Computed values

Crystal; Case; Theory; Remark; Result
Sn(NMe2)4 adsorbed on hydroxylated bixbyite In2O3(111), with 3.4 bridging OH per nm²; non-dissociative adsorption, θ = 0.56 nm⁻²; rev-vdW-DF2//r2SCAN+rVV10; "not checked against measurements; a bond of the surface opens"; adsorption energy (negative if bound) -1.60 eV
H2 adsorbate on Ir(111) predosed with 2.5 hfac per square nanometre; 1.61 nm² cell, hfac: hexafluoroacetylacetonate; r2SCAN+rVV10//rev-vdW-DF2; "the same calculation in rev-vdW-DF2 missed its lab check on clean surfaces; an adsorbed state may be short-lived; only a state on top of the layer, and a chemisorbed one may have been missed; it may split as it lands"; adsorption energy (negative if bound) -0.04 eV
SiH3(NiPr2) on bare tetragonal rutile SnO2(110); non-dissociative adsorption, θ = 0.78 nm⁻²; rev-vdW-DF2//r2SCAN+rVV10; "not checked against measurements; depends on the slab's thickness; at best metastable, as a reacted form is lower in r2SCAN+rVV10"; adsorption energy (negative if bound) -1.25 eV
Mo(N(CH3)2)4 on Mo(321) with 10.8 H atoms per nm² preadsorbed; A = 1.67 nm²; r2SCAN+rVV10//rev-vdW-DF2; the same calculation in rev-vdW-DF2 missed its lab check on clean surfaces; adsorption energy (negative if bound) -3.31 eV
AlH(CH3)2 adsorbed on Al-terminated RuAl(100) precovered with 13.0 F per nm²; 1.07 nm² cell; optB88-vdW//rev-vdW-DF2; "the same calculation in rev-vdW-DF2 missed its lab check on clean surfaces; the surface itself rearranges"; adsorption energy (negative if bound) -1.81 eV
SiF3CH3 adsorbed on Si-terminated HfSi(210) (axes b < c < a); -; rev-vdW-DF2; this method missed its lab check; "adsorption energy (negative if bound) -0.57 eV; formation energy (against CH4(g), SiH4(g), HF(g) and H2(g)) -4.43 eV"
OH on rutile GeO2(110) with a fluorinated surface of 5.6 terminal and 5.6 bridging F per nm²; non-dissociative adsorption, θ = 0.93 nm⁻²; r2SCAN+rVV10; "not checked against measurements; depends on the slab's thickness"; adsorption energy (negative if bound) -0.32 eV
BCl3 adsorbed at the bare (110) facet of GaP; non-dissociative adsorption, θ = 0.80 nm⁻²; RPBE-D3//r2SCAN+rVV10; the same calculation in r2SCAN+rVV10 missed its lab check; adsorption energy (negative if bound) -1.19 eV
pyridine adsorbed on AlN(0001), with three F for every four top Al atoms; non-dissociative adsorption, θ = 1.00 nm⁻²; ωB97M-V//r2SCAN+rVV10; "not checked against measurements; the slab has an unscreened polarization field; a bond of the surface opens"; adsorption energy (negative if bound) -2.28 eV
CH4 adsorbed on the CH3-precovered Al-terminated Al3Ta(110) surface (8.6 CH3/nm²); A = 1.4 nm²; rev-vdW-DF2; "this method missed its lab check on clean surfaces; the layer has a lower arrangement that the search missed"; "adsorption energy (negative if bound) -0.14 eV; change in adsorption energy from the clean surface (positive if weaker) 0.00 eV"
WCl5 on defective single-layer MoS2 (unsupported), with 1 in 16 S sites of the top S layer vacant; non-dissociative adsorption, θ = 0.72 nm⁻²; ωB97M-V//r2SCAN+rVV10; "not checked against measurements; at best metastable, as a reacted form is lower in r2SCAN+rVV10"; adsorption energy (negative if bound) -0.69 eV
N2H4 adsorbed on Rh(211) precovered with 1.7 hfac per nm²; 1.78 nm² cell, hfac: hexafluoroacetylacetonate; RPBE//rev-vdW-DF2; "the same calculation in rev-vdW-DF2 missed its lab check on clean surfaces; the layer rearranges into a higher form than its reference, and a lower one may exist; the layer has a lower arrangement that the search missed; the search may have missed a lower arrangement of the layer"; adsorption energy (negative if bound) -0.97 eV
NH3 on Ru(10-15) in the presence of preadsorbed acac (1.8 ligands/nm²); 1.69 nm² cell, acac: acetylacetonate; optB88-vdW//rev-vdW-DF2; the same calculation in rev-vdW-DF2 missed its lab check on clean surfaces; adsorption energy (negative if bound) -1.59 eV
Ti(N(CH3)2)4 adsorbed on Si-terminated C54-TiSi2(111) precovered with 5.5 I per nm²; A = 1.82 nm²; r2SCAN+rVV10//rev-vdW-DF2; the same calculation in rev-vdW-DF2 missed its lab check on clean surfaces; adsorption energy (negative if bound) -0.89 eV
ZrCl4 adsorbate on a bare α-Al2O3(1-102) slab; non-dissociative adsorption, θ = 0.82 nm⁻²; r2SCAN+rVV10; not checked against measurements; adsorption energy (negative if bound) -3.65 eV
atomic I adsorbed on Al-terminated γ-TiAl(110) precovered with 17.5 Al per nm²; A = 1.37 nm²; rev-vdW-DF2; this method missed its lab check on clean surfaces; "adsorption energy (negative if bound) -2.98 eV; change in adsorption energy from the clean surface (positive if weaker) -0.39 eV"